Simulation summary

WTe2, two-dimensional structure by r2SCAN meta-GGA => E_vac − E_VBM 4.87 eV
WSTe, two-dimensional structure by PBEsol+SOC (remark: doubtful) => E_vac − E_VBM 5.73 eV
W2SSe3, sheet, +2% uniaxial strain in its plane, at right angles to a shortest lattice vector by PW91 (remark: doubtful) => E_vac − E_VBM 5.19 eV
ScBCO, two-dimensional structure by HSE03 (remark: doubtful) => E_vac − E_VBM 4.83 eV
Pb2SSe, two-dimensional structure by GGA-PBEsol (remark: doubtful) => E_vac − E_VBM 4.40 eV
Ga4Te2SeS, sheet, +1% uniaxial strain along a shortest lattice vector by HSE06@PBE (remark: doubtful) => E_vac − E_VBM 6.01 eV
CdZnCl4, two-dimensional structure by GGA-PBE => E_vac − E_VBM 8.00 eV
GeSb2Te4, sheet by HSE06@PBE (remark: doubtful) => E_vac − E_VBM 4.69 eV
ScCl3, two-dimensional structure by DFT-LDA => E_vac − E_VBM 8.14 eV
BiSbTe3, sheet by PBE+D3(BJ) => E_vac − E_VBM 5.13 eV
SnPtSe4, sheet by GGA-PBEsol => E_vac − E_VBM 5.45 eV
Bi2Te2Se, two-dimensional structure by SCAN => E_vac − E_VBM 5.48 eV
InSbSTe2, two-dimensional structure by GGA-PBE (remark: doubtful) => E_vac − E_VBM 4.64 eV
NaSbSeTe, sheet, +2.4% uniaxial strain along a shortest lattice vector by HSEsol => E_vac − E_VBM 5.09 eV
MoCl3, two-dimensional structure, isotropic in-plane strain of +2.4% by GGA-PBE (remark: doubtful) => E_vac − E_VBM 5.18 eV
CrSBr, two-dimensional structure by GGA-PBEsol => E_vac − E_VBM 5.71 eV
CdBr2, two-dimensional structure by PBE0@PBE => E_vac − E_VBM 8.54 eV
WS2, two-dimensional structure, isotropic in-plane strain of -0.75% by r2SCAN meta-GGA => E_vac − E_VBM 5.92 eV
ScBiSe2Te, two-dimensional structure by r2SCAN meta-GGA (remark: doubtful) => E_vac − E_VBM 6.55 eV
In6Se5S, two-dimensional structure, isotropic in-plane strain of -1.2% by HSE06@PBE (remark: doubtful) => E_vac − E_VBM 6.61 eV
GeS, two-dimensional structure, +2.4% in-plane uniaxial strain perpendicular to the shortest lattice vector by GGA-PBEsol => E_vac − E_VBM 4.67 eV
SnHfS2Se2, two-dimensional structure by r2SCAN meta-GGA => E_vac − E_VBM 6.26 eV
InS, sheet, on the lattice of InSe by HSE06@PBE => E_vac − E_VBM 6.62 eV
GeBiSbS4, two-dimensional structure by LAK (remark: doubtful) => E_vac − E_VBM 6.06 eV